At the hybrid DFT (HSE06) level, ordered CsAl0.5Ga0.5F4 (#139) (remark: doubtful: it includes the strain energy of another functional's geometry) shows an E_mix (ref. CsAlF4 and CsGaF4, both P4/mmm) of 0.425 meV/atom.